Simulation summary

initially bare InP(110), after adsorbing 8.2 F per nm², 1.47 nm² cell by r2SCAN+rVV10 (remark: a rebuilt layer, which a real surface needn't reach; from a provisional projection) -> mean ICOHP of the intact back bonds to P before the modification (surface In bonded to 1 F of the added atoms) -4.62 eV, mean ICOHP of the intact back bonds to P after the modification (surface In bonded to 1 F of the added atoms) -4.49 eV